Calculated properties

* LiKO [F4̄3m]: SOGGA ΔHf -1.03 eV/atom
* ZnTi₂ [P6₃/mmc]: AM05 DOS near EF (about ±0.2 eV) 1.686 states/eV per atom
* ZrSn2O6 [P-31m]: SevenNet-l3i5 (machine-learned potential) average volume per atom 12.7 Å³/atom
* AlCu₂Si [Fm3̄m]: r2SCAN+rVV10 ΔHf 0.16 eV/atom
* Ag₂Ca₃Ba [P4mm]: PET-OMAD-S (machine-learned potential) average volume per atom 32.0 Å³/atom
* niobia (Nb₂O₅) [C2/m]: SOGGA11 (remark: doubtful: it relaxed to a cell whose proportions differ from the given one's by over 8%) frequency of the lowest Γ-point optical mode (negative values denote imaginary frequencies) 106.7 1/cm, direction-averaged optical dielectric constant 3.954, direction-averaged n(0) 1.988; vs measured: Nb2O5 (B, C2/c): refractive index 2.64 (at 632.8 nm)
* AlTlMgSeTe₃ [P1]: DFT-PBEsol ΔHf -0.46 eV/atom
* Cu₃Ir₄ [R3], under 10 GPa pressure: DFT-PBEsol (remark: without LO-TO splitting) maximum zone-center phonon frequency (no LO-TO splitting) 243 1/cm
* PtPdCr₆N₂ [Fm3̄m], sheared by +6.75% between the [001] and [110] axes: HSE12s theoretical Eg 0.00 eV
* Al₄B₂N₄AsP [Cm]: HSEsol theoretical Eg 1.27 eV
* RbHI₂ [C2/c], at the lattice parameters of CsHI₂: DD-r2SCANH theoretical smallest direct gap 6.454 eV
* Sn₄Ge₃Si₃ [R3m]: DFT (r2SCAN) ΔHf 0.14 eV/atom